Calculated properties

compound  space group  system  functional  remark  E_surf [J/m^2]  measured
(10-11)-oriented rhombohedral Ni3S2 surface  R32  8.1 Å thick film  PET-OMat-S (machine-learned potential)  -  0.70  -
(11-20)-oriented trigonal SrBi2O6 surface  P-31m  8.4 Å thick film  r2SCAN  -  1.08  -
(0001)-oriented alpha-Ga2O3 surface  -  6.7 Å thick film  SCAN  doubtful: it includes the strain energy of another functional's geometry  1.21  -
(100)-oriented tetragonal Ni3Fe surface  I4/mmm  7.0 Å thick film  MEAM (force field)  -  2.13  -
(010)-oriented orthorhombic Si2C surface  C2221  7.3 Å thick film  PET-OMAD-S (machine-learned potential)  doubtful: the cells may differ in a second way, such as a distortion that only some of them made, so their differences needn't come from the stated change  1.55  -
(100)-oriented tetragonal In2GaSb3 surface  I-4m2  4.6 Å thick film  PET-OMat-S (machine-learned potential)  -  0.32  -
(100)-oriented tetragonal AlGaN2 surface  P-4m2  14.1 Å thick film  PBE+D3(BJ)  doubtful: it includes the strain energy of another functional's geometry  2.44  -
(111)-oriented cubic NaTh3 surface  Pm-3m  5.7 Å thick film  r2SCAN  -  0.82  -
LiRuGa2  Fm-3m  (110) surface, 10.7 Å film  PBEsol  doubtful: it includes the strain energy of another functional's geometry  1.18  -
WMo2N3  P-6m2  (11-20) surface, 8.5 Å film  PBE  doubtful: it includes the strain energy of another functional's geometry  1.81  -
rock-salt CsBr  Fm-3m  (001) surface, 3.6 Å film  PBEsol  -  0.10  -
(001)-oriented fcc Ru surface  -  3.7 Å thick film  PBE  -  2.95  -
(11-20)-oriented trigonal Zn3SSe2 surface  P3m1  8.0 Å thick film  PBEsol  doubtful: it includes the strain energy of another functional's geometry  0.50  -
(110)-oriented bct Sn surface  I4/mmm  5.0 Å thick film  PBE  doubtful  0.24  Sn (I41/amd): mean surface energy 0.685 J/m² (in Sn vapour, wire stretching)
(11-20)-oriented rhombohedral RbLaF4 surface  R-3m  6.2 Å thick film  LDA  -  0.54  -
(11-20)-oriented rhombohedral InAlSbBi surface  R3m  6.9 Å thick film  PBE  -  0.38  -
tetragonal LaVO4  I41/amd  (110) surface, 5.3 Å film  r2SCAN  -  0.74  -
(0001)-oriented C40 VSi2 surface  -  8.4 Å thick film  PBEsol  -  2.38  -
(010)-oriented orthorhombic PtNiSi2 surface  Pmc21  17.6 Å thick film  r2SCAN  -  2.21  -
(11-20)-oriented trigonal Ti2VCN2 surface  P3m1  5.9 Å thick film  LDA  doubtful: it includes the strain energy of another functional's geometry  3.36  -
Ta2AsP  Imm2  (010) surface, 5.1 Å film  PET-OMAD-S (machine-learned potential)  -  2.73  -
(010)-oriented monoclinic Mg3ZnO4 surface  C2/m  6.0 Å thick film  PBEsol  -  2.06  -
(11-20)-oriented rhombohedral Si2CGe surface  R3m  6.7 Å thick film  PBE  doubtful: it includes the strain energy of another functional's geometry  0.47  -
(10-10)-oriented trigonal PbSn2SSe2 surface  P-3m1  7.3 Å thick film  PET-OMat-S (machine-learned potential)  -  0.27  -